Computed values

With r2SCAN meta-GGA, we obtain for La2PdAl10 (I4/mmm) an absorptive part of the interband relative permittivity at 3 eV of 20 and an absorptive part of the interband relative permittivity at 5 eV of 7.3.